Calculated properties

crystal	symmetry	system	theory	remark	result
a single Ir adatom at a close-packed step of Ag(100)	-	-	transition-state theory on PBEsol with r2SCAN+rVV10's prefactor	the same calculation in r2SCAN+rVV10 missed its lab check on barriers; the adatom is metastable, as it's lower once it enters or rearranges the surface	rate per path of hopping along the step's foot (25 °C) 1.7 s⁻¹; rate per path of hopping along the step's foot (100 °C) 490 s⁻¹; rate per path of hopping along the step's foot (250 °C) 320000 s⁻¹; rate per path of hopping along the step's foot (400 °C) 1.1e+07 s⁻¹
CO adsorbed on bare amorphous HfO2	-	coverage 0.84 per nm², intact	r2SCAN+rVV10	one small patch, and a learned potential made the glass	net Bader charge on the adsorbate -0.01 e; vacuum level shift on adsorption -0.15 eV
amorphous In-Ga-O with In:Ga = 1:5	-	O atom (bonded to 1 In and 2 Ga; 2.95 Å from the defect) at an O vacancy (charge 0; the missing O was bonded to 1 In and 2 Ga; nearest metals In at 1.4 Å, Ga at 1.5 Å, Ga at 2.5 Å, In at 3.4 Å and Ga at 3.6 Å)	DFT (r2SCAN)	such values missed their lab check; a learned potential made the glass	quadrupole coupling C_Q of ¹⁷O 5.38 MHz; field-gradient asymmetry η 0.50
nitrogen diffusing through bulk tungsten	-	-	DFT (PBEsol)	the same calculation in r2SCAN missed its lab check	migration barrier of the interstitial N 0.76 eV
a 3-atom Nb cluster on bare TaC(100)	-	-	r2SCAN+rVV10	this method missed its lab check; reactions weren't searched for, so a lower one may exist	energy of a form that breaks surface bonds, relative to the lowest intact form 0.03 eV
carbon at an interstitial site near the interface of nitrided SiO2 with the polar basal faces of 4H-SiC	-	2.2 Å into the amorphous SiO2 from interface 2, the C face, (000-1), of 4H-SiC against nitrided SiO2, bonded to 1 O + 1 Si at charge +2, bonded to 1 O + 2 Si at charge -2	hybrid DFT (HSE06)	one site in one model; one charge is only metastable; includes a wider rearrangement of the stack; its rebonding leaves an atom further out short of a bond; the defect moves or rebonds away from this site; not converged with the cell's size; this method missed its lab check; includes rebonding	mass-weighted displacement ΔQ between the charge states (0/-1) 9.5 amu^½ Å
tantalum disilicide (TaSi2)	P6222	diffusion of interstitial S, S sitting on an Si site, Si displaced, slowest direction, in-plane (001)	r2SCAN+rVV10 + harmonic transition-state theory on rescaled r2SCAN geometries and vibrations	not checked against measurements; one saddle of the network is mostly a move of host atoms, with an assumed prefactor; most of the impurity would be trapped at vacancies, so a measured diffusivity would be lower; reaching this path from the most stable site may cost more	log10 of the diffusivity in m²/s (100 °C) -17.9; log10 of the diffusivity in m²/s (400 °C) -13.1; log10 of the diffusivity in m²/s (800 °C) -10.9; activation energy of diffusion (Arrhenius slope at 400 °C) 0.79 eV; log10 of the diffusion prefactor D0 in m²/s (400 °C) -7.1
a-InGaZnO (In:Ga:Zn = 3:1:1)	-	Ga atom (bonded to 4 O; 2.77 Å from the defect) at interstitial H (charge -1; as H on metal; nearest metals In at 1.9 Å, In at 2.2 Å, Ga at 2.8 Å, Zn at 2.9 Å and In at 2.9 Å)	DFT (r2SCAN)	such values missed their lab check; a learned potential made the glass; usually not the lowest form at this charge; the sign means little, as η is near 1	quadrupole coupling C_Q of ⁷¹Ga -16.9 MHz; field-gradient asymmetry η 0.98
bare Co(0001)	-	ordered monolayer of the thiol C11H22S (R-SH → RS* + ½ H2, R = undec-10-enyl), 4.76 molecules per nm², 1 per cell	BEEF-vdW on rev-vdW-DF2 geometries	not checked against measurements	reaction energy per molecule (from the uncoated surface and the gas, negative if favourable) -1.86 eV; work function of the uncoated surface 5.13 eV
a-InGaZnO (In:Ga:Zn = 2:3:1)	-	O atom (bonded to 1 In, 1 Ga and 1 Zn; to 1 In, 1 Ga and 2 Zn without the defect; 2.39 Å from the defect) at interstitial H (charge -1; as a hydroxyl; nearest metals Zn at 2.3 Å, Zn at 2.4 Å, Ga at 2.5 Å, Ga at 2.6 Å and Zn at 2.7 Å)	DFT (r2SCAN)	such values missed their lab check; a learned potential made the glass; metals trap two of the electrons, and in HSE06 such forms are almost never as stable as charge +1	quadrupole coupling C_Q of ¹⁷O 5.40 MHz; field-gradient asymmetry η 0.41
gas-phase protolysis Si(CH3)3(N(CH3)2) + CH3SH → Si(CH3)2(N(CH3)2)(SCH3) + CH4	-	-	transition-state theory with Eckart tunneling on ωB97M-V//ωB97X-D3(BJ)	this method missed its lab check on rates	log10 of the reaction probability per collision (100 °C, high-pressure limit) -34.8; log10 of the reaction probability per collision (200 °C, high-pressure limit) -28.8; log10 of the reaction probability per collision (300 °C, high-pressure limit) -24.8; log10 of the reaction probability per collision (400 °C, high-pressure limit) -22.0
an O vacancy with added H near the interface of Al2O3 on GaN(0001)	-	1.1 Å into the amorphous Al2O3 from interface 1, the Ga face, (0001), of GaN against Al2O3	TASK	one site in one model; shallow levels aren't counted; the passivant doesn't stay bonded at the defect; includes a wider rearrangement of the stack; its depth differs with its charge	stable charge with the Fermi level at the VBM of GaN 3 e; stable charge with the Fermi level at the CBM of GaN -1 e
aluminum nitride (AlN)	-	defect pair of Y substituting for Al and Mg substituting for Al (YAl–MgAl), charge +1, spin 1, about C1 symmetry, nucleus: Mg with 4 N at 1.96 to 2.11 Å, part of the defect, 2.1 Å from the atom with the most spin	PBEsol on HSE06 geometries	-	quadrupole coupling eQVzz/h of ²⁵Mg -12.1 MHz; net spin on the atom (in its Voronoi cell) 0.024 electrons
the reaction HCOOH* → HCOO* + H* on Rh(211) precovered with 9.4 CO per nm²	-	1.07 nm² cell	r2SCAN+rVV10//rev-vdW-DF2	not checked against measurements; the slab's lower magnetic state isn't used	reaction energy (each species adsorbed separately) 0.06 eV
an intermediate of the gas-phase ligand exchange Rh(hfac)(CO)2 + AlCl3 → RhCl(CO)2 + Al(hfac)Cl2	-	singlet, with both the old and the new bonds; hfac: hexafluoroacetylacetonate	ωB97X-D3(BJ)	-	Al-O distance (bond that the reaction forms) 1.79 Å; Al-O Mayer bond order (bond that the reaction forms) 0.77
3C-silicon carbide	F-43m	Li substituting for C (LiC), defect charge +1, spin moment 2 μB, off-center Li in a vacancy-interstitial-like configuration	DFT (r2SCAN)	rough, as a distortion around the defect is nearly unstable	stretching force constant between Li and C (the 2 nearest C among the neighbors of Li and of its starting site) 3.7 eV/Å²; stretching force constant between Li and C (the 3rd nearest C among the neighbors of Li and of its starting site) 3.4 eV/Å²; stretching force constant between Li and Si (the 2 nearest Si among the neighbors of Li and of its starting site) 5.1 eV/Å²; stretching force constant between Li and Si (the 3rd nearest Si among the neighbors of Li and of its starting site) 4.8 eV/Å²; stretching force constant between Li and Si (the 4th to 5th nearest Si among the neighbors of Li and of its starting site) 3.4 eV/Å²; stretching force constant between Li and Si (the 6th nearest Si among the neighbors of Li and of its starting site) 3.3 eV/Å²
Hf0.5Zr0.5O2, polar orthorhombic Pca21 structure, O sublattice 1.56% vacant with no charge compensation	-	(001) layer under equibiaxial strain of +2%, one Hf16Zr16O63 special quasi-random cell, domain-wall-free switching with interchange of spacer and polar sublayers	HSE06 on r2SCAN+rVV10 geometries	-	calculated band gap (at the transition state) 2.22 eV
cobalt disilicide (CoSi2)	Fm-3m	Rh substituting for Co (RhCo), chemical-potential range limited by precipitation of the pure elements or by vacancies forming spontaneously, without other compounds as competing phases	PBEsol on r2SCAN geometries	not checked against measurements	solution energy (Co-rich, Rh from bulk Rh) 0.14 eV; solution energy (Si-rich, Rh from bulk Rh) -1.60 eV
interstitially incorporated Pt in amorphous W39Si23N38	-	relaxation started from the biggest holes in the network, averaged over sites	DFT (r2SCAN)	a learned potential made the glass	Bader charge of Pt (at the easiest hop's saddle) -0.74 e; Bader volume of Pt (at the easiest hop's saddle) 21.4 Å³; magnetic moment of Pt (at the easiest hop's saddle) 0 μB; distance from Pt to its nearest atom (at the easiest hop's saddle) 2.15 Å
Ga dangling bond with two Sb and one O back-bond near the Al2O3/Ga-terminated GaSb(001) interface	-	0.2 Å into the GaSb from interface 1, the upper cation-terminated (001) face of GaSb against Al2O3, total charge 0, reaction: Ga• + HF → Ga-F + H	HISS	one path at one site in one model; the released atom ends up bonded, not free; an end point may not be fully relaxed; the path dips below its start; the reactants have a lower arrangement; not checked against measurements	energy of the initial state relative to the neutral dangling bond alone and HF in the gas 0.00 eV
interstitial Ni solute atom in hydrogenated amorphous silicon carbonitride SiCN:H (21% H)	-	net charge +1, Fermi energy at midgap, cell average over ground-state sites	HSE06 on r2SCAN geometries	not checked against measurements; the glass is a bond-switching model; the guest binds to a flaw of the glass in some cells; the glass settled further in some cells	solution energy (against a free Ni atom) -2.52 eV
α-alumina	-	defect pair of Si substituting for Al and Ge substituting for Al (SiAl–GeAl), charge -1, spin 1/2, about C3 symmetry, nucleus: O with 3 Al at 1.80 to 1.87 Å and 1 Ge at 2.04 Å, 2.04 Å from the atom with the most spin, mean of 3 alike	DD-PBE0 on HSE06 geometries	this charge is never the stable one	isotropic ¹⁷O hyperfine coupling a 7.88 MHz; axial ¹⁷O hyperfine coupling b (A∥ = a + 2b) -3.77 MHz; quadrupole coupling eQVzz/h of ¹⁷O -2.42 MHz; net spin on the atom (in its Voronoi cell) 0.024 electrons
clean (111) surface of platinum	-	surface Pt atom (bonded to 9 Pt, and to N of the adsorbate; 0.2 Å above the adsorbate-free surface's top heavy atom; one of 2 alike) beside intact adsorbed SiMe2(NMe2)2, adsorbed at an areal density of 0.94/nm²	r2SCAN+rVV10	-	shortest bond length Pt-Pt 2.80 Å; longest bond length Pt-Pt 2.90 Å; bond length Pt-N (to the adsorbate) 2.24 Å
nickel disilicide (NiSi2)	Fm-3m	Pt substituting for Ni (PtNi), chemical-potential range limited by precipitation of the pure elements or by vacancies forming spontaneously, without other compounds as competing phases	DFT (r2SCAN)	not checked against measurements	solution energy (Ni-rich, Pt from bulk Pt) -0.66 eV; solution energy (Si-rich, Pt from bulk Pt) -0.99 eV
WC	P-6m2	dissolved K, rich limits set by the pure elements or spontaneous vacancies, ignoring other compounds	RPBE on r2SCAN geometries	the same calculation in r2SCAN missed its lab check; may not be converged with the cell's size; this route is in doubt	equilibrium activation energy of diffusion by W vacancies, from its most stable site (W-rich) 7.88 eV; equilibrium activation energy of diffusion by W vacancies, from its most stable site (C-rich) 7.47 eV
Mo(CH3NCH2)* → Mo* + CH3NCH2* (Mo3Si(110), Si-terminated, precovered with 17.7 Si nm⁻²)	-	periodic surface cell of 1.35 square nanometres	harmonic transition-state theory on rev-vdW-DF2	this method missed its lab check on clean surfaces' barriers; the surface itself rearranges; the barrier may be too high, as the path starts above the reactants' lowest state; the search may have missed a lower arrangement of the layer; only an estimate, as no saddle converged	log10 of the forward rate constant in s⁻¹ (200 °C) -2.9; log10 of the forward rate constant in s⁻¹ (300 °C) 0.1; log10 of the forward rate constant in s⁻¹ (400 °C) 2.2
In–N bond cleavage in In(OH)F(H2O)-NHIn(OH)2(H2O) (a cluster model of InN) by H3PO4 in aqueous solution	-	explicit solvation by 3 further H2O, 1 mol dm⁻³ etchant, mechanism in which the metal first coordinates the new ligand	ωB97M-V/C-PCM//B3LYP-D4	this method missed its lab check; the metal has fewer neighbors than in many solids, so may react far more easily than its film; the metal may hold too few waters; ωB97M-V's barriers on metals are below measured ones; forms with a further bridge, which can be much lower, were left out	Gibbs energy barrier at 25 °C (largest rise from the reactants or any minimum reached first, even off the path) 76.3 kJ/mol; log10 of the Eyring rate per bond in s⁻¹ (25 °C, 1 mol/L of etchant) -0.6
non-crystalline Ga2O3	-	Ga atom (bonded to 4 O at 1.79 to 1.88 Å), pristine, quenched model 5	DFT (r2SCAN)	such values missed their lab check; a learned potential made the glass; the sign means little, as η is near 1	quadrupole coupling C_Q of ⁷¹Ga -21.1 MHz; field-gradient asymmetry η 0.96
Ru thermal ALD on Ru(10-11) with Ru(Me-amd)2(CO)2 as the precursor and N2H4 as the co-reactant	-	doses: 10 Pa for 2 s then 100 Pa for 10 s, with 5 s purges, Me-amd: N,N'-dimethylacetamidinate	a mean-field microkinetic model on optB88-vdW//rev-vdW-DF2 (worse than guessing on published processes)	this model missed its lab check; the precursor already loosens a ligand as it lands; the model has no sink for the precursor's carbon, so any that stays limits growth	lowest temperature of the ALD window (scanned from 50 to 400 °C) 300 °C
(111) surface of silicon with one Cl atop every top-layer Si atom	-	etch step Br2(g) → 2 Br (near the surface, with no covalent bond to it), with none of the surface's bonds parted (the first reaction of Br2 near the Si-Si back bond of (*Si)3SiCl), in-plane supercell area: 1.15 nm2	HSE06-D3(BJ)//r2SCAN+rVV10	not checked against measurements	adsorption energy before reaction (negative if bound) -0.25 eV
(111)-oriented polar orthorhombic ZrO2 (space group Pca2_1) between short-circuited (0001)-oriented ruthenium electrodes	-	6 cation planes thick, hcp Ru strained to fit the film, abrupt single-domain model, polarization counted from cubic fluorite, with 1/2 O removed and 1/2 F added for each outermost cation at its top interface, polarized toward the top interface	LDA on r2SCAN+rVV10 geometries	not checked against measurements	shift of the top interface's electron barrier from the stoichiometric interface's -0.12 eV
InAl3P4	P-43m	Ni substituting for Al (NiAl), atomically ordered alloy	hybrid DFT (HSE06)	this method missed its lab check	highest stable charge 0.00 e; lowest stable charge -2 e